Simulation summary

r²SCAN predicts that Sn6Co4Mg [I-42m] has a modulus of rigidity of 60.4 GPa, a Young's modulus (Y) of 153 GPa, a ν of 0.27, a calculated density of 7.99 g cm⁻³, a bulk modulus B of 111 GPa and an A_U of 0.34.